DFT results

compound & case & theory & shortest C-Rh distance [Å] & Bader charge of the C solute [e] & expansion normal to the boundary, relative to the clean one [Å] \\
\hline
C segregated to the Σ11 (113)[1-10] symmetric tilt GB in face-centred cubic Rh & interstitial, 1.19 solute atoms per nm² & r2SCAN & 2.06 & -0.60 & 0.05 \\